DFT results

At the r²SCAN level, Ni<sub>9</sub>CuZn<sub>2</sub> intermetallic [P4/mmm] shows a resistivity × MFP, worst axis of 9.20 ×10⁻¹⁶ Ω m² and a transport spin polarization P<sub>t</sub> of 46 %.

At the r²SCAN level, NbSi (niobium silicide) [P2<sub>1</sub>3] shows a shortest Nb–Si distance of 2.56 Å.

According to r2SCAN+rVV10, Cs<sub>3</sub>Cu<sub>2</sub>SnBr<sub>9</sub> (cesium copper tin bromide) [P-3m1] has a 5p orbital population per Cs atom (occupied states) of 6.0, a normalized first moment of the occupied Cs 5p projected density of states about E<sub>F</sub> of -7.68 eV, a 3d orbital population per Cu atom (occupied states) of 9.7, a normalized first moment of the occupied Cu 3d projected density of states about E<sub>F</sub> of -1.71 eV, a 5s orbital population per Sn atom (occupied states) of 1.5 and a normalized first moment of the occupied Sn 5s projected density of states about E<sub>F</sub> of -6.77 eV.

At the r2SCAN+rVV10 level, C<sub>5</sub>H<sub>11</sub>IN<sub>2</sub>OS [P-1] shows an effective electron mass along a direction 6° from [010] of 2.4 mₑ, an effective mass of electrons at an angle of 21° to the normal of the ab plane of 11 mₑ and an effective electron mass at 15° to the a* axis of 31 mₑ.

According to r²SCAN, BaPtF (barium platinum fluoride) [R-3m] has an average QTAIM charge of Ba of 1.55 e, an average QTAIM charge of Pt of -0.69 e and an average QTAIM charge of F of -0.86 e.

According to r²SCAN, BaAu<sub>2</sub>As<sub>2</sub> (barium gold arsenide) [C2/m] has a dip position in the reflection spectrum of 720 nm and a reflectance at the local minimum of the reflection spectrum of 34 %.

At the r²SCAN level, HfAgGa2 [P4/mmm] shows a bulk elastic modulus of 119 GPa.

According to r2SCAN+rVV10, CsThS<sub>3</sub> (cesium thorium sulfide) [C2/m] has a 5p orbital population per Cs atom (occupied states) of 6.0, a band center ε_5p − E<sub>VBM</sub> of occupied Cs states of -8.31 eV, a 6d orbital population per Th atom (occupied states) of 2.2, a 5f orbital population per Th atom (occupied states) of 0.6, a band center ε_5f − E<sub>VBM</sub> of occupied Th states of -1.60 eV and a 3p orbital population per S atom (occupied states) of 4.6.

According to r2SCAN+rVV10, C14H13NO5 [P-1] has a convex hull distance ΔE<sub>hull</sub> of 245 meV/atom, a cohesive energy of the solid of 5.05 eV atom⁻¹ and a calculated density of 1.52 g cm⁻³.

According to HSE, RbK2In3F12 [R-3m] has a computed bandgap of 6.72 eV.

At the r²SCAN level, TiCoPdZn intermetallic [P4mm] shows a g(E<sub>F</sub>) of 0.40 per eV per atom.

According to r²SCAN, CoPt<sub>4</sub> intermetallic [R-3m] has a largest magnetic moment from the spin density integrated over an atomic sphere of 2.21 Bohr magnetons.